Calculated properties

| formula | system | functional | remark | log10 of the rate constant in s⁻¹ from the adsorbed state at 800 °C | log10 of the rate constant in s⁻¹ from the adsorbed state at 1000 °C |
|---|---|---|---|---|---|
| otherwise H-covered Si(110) | reaction Si3H8(g) → Si2H5* + SiH3* (dissociative adsorption) at two bonded surface atoms (bare Si and bare Si), 1.25 nm² cell | transition-state theory on HSE06-D3(BJ)//r2SCAN+rVV10 with a CCSD(T) cluster correction | r2SCAN+rVV10 missed its lab check on barriers; a lower path may exist | 9.8 | 10.2 |